Task: estimate the LAK on r2SCAN geometries result for an In atom (bonded to 6 O at 2.07 to 2.64 Å) in amorphous InGaZnO4 of low density (5.24 g/cm³) (defect-free, quenched sample 3) (remark: such values missed their lab check, which had only other elements; a learned potential made the glass).
Answer: quadrupole coupling C_Q of ¹¹⁵In 220 MHz